Computed values

Calculations on v_Ag^0 in AgCu2 (I4/mmm) (27-atom supercell) with AM05 yield an electronic density of states near the Fermi level (within about 0.4 eV) of 0.278 states/eV per atom. With DFT-r2SCAN, we obtain for the (11-20) facet of Ba2Rh2Zn (R-3m) (t_film = 8.9 Å) an electronic density of states near the Fermi level (within about 0.2 eV) of 0.709 states/eV per atom. With DFT-r2SCAN, we obtain for the (1 0 1) facet of Au4Pt (I4/m) (t_film = 3.4 Å) (remark: doubtful) an electronic density of states near the Fermi level (within about 0.2 eV) of 0.388 states/eV per atom. With DFT-r2SCAN, we obtain for AlFeMnMoV (R3m) an electronic density of states near the Fermi level (within about 0.2 eV) of 0.490 states/eV per atom. With DFT-HSE06, we obtain for v_Al^0 in Al3CuGe2Zr3 (P-62m) (27-atom cell, chemical potentials of the pure elements) (remark: doubtful: it includes the strain energy of another functional's geometry) a defect formation enthalpy ΔH_f of 2.11 eV. With DFT-PBEsol, we obtain for the (10-10) facet of F6PbZn (R-3) (t_film = 7.6 Å) a γ_surf of 0.55 J m-2. Calculations on HfTi3P2 (I4mm) with SevenNet-0 (machine-learned potential) yield a bulk modulus B of 149 GPa. Calculations on Va_V^0 in AlO5SrV (C2/c) (32-atom supercell) with DFT-PBEsol yield a calculated largest gap near E_F of 1.746 eV and a calculated gap between the highest occupied and lowest unoccupied levels of 0.342 eV. Calculations on Fe_Ru in PtRuTa2 (I4/mmm) (1 of 8 replaced) with DFT-HSE06 yield an electronic density of states near the Fermi level (within about 0.4 eV) of 0.572 states/eV per atom. With DFT-r2SCAN, we obtain for NaAg2Cl3 (I4/mmm) a hole effective mass m_h* harmonically averaged over directions of 0.758 m0. Calculations on Ir_Cu in spinel Cu2GeO4 (I41/amd) (1 of 8 replaced) with SOGGA (remark: doubtful: the moment doesn't fit the electron count, so bands are partly filled on this k-mesh) yield a total magnetic moment per cell of 0.833 Bohr magnetons and a largest local spin magnetic moment μ_spin of 0.519 Bohr magnetons. Calculations on the (11-20) facet of BiGeNaTe3 (P3m1) (t_film = 4.3 Å) with DFT-HSE06 yield an average nearest-neighbor distance of 2.830 angstrom, a vertical distance between the film's topmost and bottommost nuclei of 2.361 angstrom and a closest atom–atom distance of 2.704 angstrom. Calculations on the (10-11) facet of AgPt (R-3m) (t_film = 9.6 Å) with MS-PBEl (remark: doubtful: it includes the strain energy of another functional's geometry) yield a γ_surf of 1.30 J m-2. With WC, we obtain for the (1 0 0) facet of AuPd8 (I4/mmm) (t_film = 16.5 Å) (remark: doubtful: it includes the strain energy of another functional's geometry) a γ_surf of 2.00 J m-2. Calculations on the (0 1 0) facet of Ca2GeRhSn (C2/m) (t_film = 6.6 Å) with DFT-PBEsol yield a γ_surf of 1.10 J m-2. With HISS, we obtain for the (11-20) facet of CHfSZr (R3m) (t_film = 10.1 Å) an E_vac − E_F of 3.45 eV.